{"formula": "H-covered Ge(110) with one adatom bound to each topmost Ge", "case": "etch step (*Ge)(*GeH)GeF2 + H2O(g) → (*GeH)GeF2(OH) + *GeH (H2O breaking the Ge-Ge back bond; once the site has reacted with 1 HF), 1.36 nm² cell", "xc": "r2SCAN+rVV10", "remark": "the saddle covers only part of the step", "Ge-O distance at the transition state (a bond that the reaction forms) [Å]": 2.02, "Ge-H distance at the transition state (a bond that the reaction forms) [Å]": 2.34, "scissile O–H bond length in the transition structure [Å]": 1.00, "TS bond distance of the Ge–Ge bond cleaved in the reaction [Å]": 3.45}